Calculations on a native Te interstitial (Te_i) in cubic ZnTe with r2SCAN+rVV10 with HSE06 band edges yield an unpaired-spin count for q = +1 of 1 and an unpaired-spin count for q = 0 of 0.00.